a-Al₂O₃ (7.2 OH/nm²), reaction C3H7O* + H2 → iPrOH + H* at a full inhibitor layer of isopropanol (bound by iPrOH + OH* → C3H7O* + H2O; 3.6 per nm²), 1.11 nm² cell
functional: r2SCAN+rVV10
remark: one patch of a glass that a learned potential made; the slab has a lower form
length of the new H-Al bond in the product: 1.71 Å